Simulation summary

A surface Pd atom (bonded to 9 Pd; level with the surface's top heavy atom; one of 16 alike) of pristine Pd(111) was studied in PBEsol ΔSCF on r²SCAN+rVV10 geometries, where its palladium 3d5/2 electron binding energy below the Fermi level after calibration against a single experimental peak equals 334.79 eV and its Pd 3d5/2 chemical shift referenced to the substrate's own Pd 3d5/2 line equals -0.29 eV.